DFT results

HISS+SOC run on Ti6Ir7Al16 (Fm-3m) (remark: doubtful) finished: electronic DOS in a window of about ±0.4 eV centered on the Fermi energy = 0.405 states/eV per atom
HSE06 run on VTi3C3N (R3m), As substituting for N, 1 in 4 finished: electronic DOS in a window of about ±0.4 eV centered on the Fermi energy = 0.214 states/eV per atom
PBEsol run on Ca2Pt4AgGa3 (P-4m2), Al substituting for Ga (5-fold site), 1 in 12 finished: electronic DOS in a window of about ±0.4 eV centered on the Fermi energy = 0.362 states/eV per atom
r2SCAN+SOC run on Sr2TiAlO6 (Fm-3m) finished: electronic DOS in a window of about ±0.4 eV centered on the Fermi energy = 0.460 states/eV per atom
r2SCAN run on MoTiW2Si4 (Pmm2), Cr atom occupying a W lattice site (site 3 of 4), 1/8 substitution finished: electronic DOS in a window of about ±0.4 eV centered on the Fermi energy = 0.494 states/eV per atom
HISS run on BaGa2Si2 (Cmcm), neutral Si vacancy, 30-atom cell finished: electronic DOS in a window of about ±0.4 eV centered on the Fermi energy = 0.205 states/eV per atom
MS-B86bl run on Mo3TiN4 (P3m1) finished: electronic DOS in a window of about ±0.4 eV centered on the Fermi energy = 0.396 states/eV per atom
HSE06 run on In6Mg6Sr (C2/m), neutral Mg vacancy (site 2 of 2), 26-site supercell finished: electronic DOS in a window of about ±0.4 eV centered on the Fermi energy = 0.371 states/eV per atom